crystal; space group; method; result
C4H6LiN3O6; P-1; r2SCAN+SOC; "valence-band spin splitting Δv 0.00 meV; k-linear spin-splitting coefficient of the valence band 0.00 eV Å; conduction-band spin splitting 0.00 meV; spin-splitting coefficient α for conduction electrons 0.00 eV Å"
SnP2Se6; R3; r2SCAN+SOC; "valence-band spin splitting Δv 32 meV; conduction-band spin splitting 0.00 meV; spin-splitting coefficient α for conduction electrons 0.20 eV Å"
Rb3K2CuSb2; R-3m; r2SCAN+SOC; "valence-band spin splitting Δv 0.00 meV; k-linear spin-splitting coefficient of the valence band 0.00 eV Å; conduction-band spin splitting 0.00 meV; spin-splitting coefficient α for conduction electrons 0.00 eV Å"
sodium calcium pyrophosphate; P-1; r2SCAN+SOC; "valence-band spin splitting Δv 0.00 meV; k-linear spin-splitting coefficient of the valence band 0.00 eV Å; conduction-band spin splitting 0.00 meV; spin-splitting coefficient α for conduction electrons 0.00 eV Å"
Pb4GaSb3O13; R3m; r2SCAN+SOC; "valence-band spin splitting Δv 1 meV; conduction-band spin splitting 0.00 meV"
Y3Sb5O12; I-43m; r2SCAN+SOC; "valence-band spin splitting Δv 0.00 meV; conduction-band spin splitting 17 meV; spin-splitting coefficient α for conduction electrons 0.19 eV Å"
Ba2PbB6O12; R-3c; r2SCAN+SOC; "valence-band spin splitting Δv 0.00 meV; k-linear spin-splitting coefficient of the valence band 0.00 eV Å; conduction-band spin splitting 0.00 meV; spin-splitting coefficient α for conduction electrons 0.00 eV Å"
Sr4GeN4; P21/c; r2SCAN+SOC; "valence-band spin splitting Δv 0.00 meV; k-linear spin-splitting coefficient of the valence band 0.00 eV Å; conduction-band spin splitting 0.00 meV; spin-splitting coefficient α for conduction electrons 0.00 eV Å"
Rb3Tl3MgCl8; R-3m; r2SCAN+SOC; "valence-band spin splitting Δv 0.00 meV; k-linear spin-splitting coefficient of the valence band 0.00 eV Å; conduction-band spin splitting 0.00 meV; spin-splitting coefficient α for conduction electrons 0.00 eV Å"
K2Ca(TeO3)2; R-3m; r2SCAN+SOC; "valence-band spin splitting Δv 0.00 meV; k-linear spin-splitting coefficient of the valence band 0.00 eV Å; conduction-band spin splitting 0.00 meV; spin-splitting coefficient α for conduction electrons 0.00 eV Å"
Cs2Cd2SnTe4; C2/m; r2SCAN+SOC; "valence-band spin splitting Δv 0.00 meV; k-linear spin-splitting coefficient of the valence band 0.00 eV Å; conduction-band spin splitting 0.00 meV; spin-splitting coefficient α for conduction electrons 0.00 eV Å"
La3Ta2N5S2; I4/mmm; r2SCAN+SOC; "valence-band spin splitting Δv 0.00 meV; k-linear spin-splitting coefficient of the valence band 0.00 eV Å; conduction-band spin splitting 0.00 meV; spin-splitting coefficient α for conduction electrons 0.00 eV Å"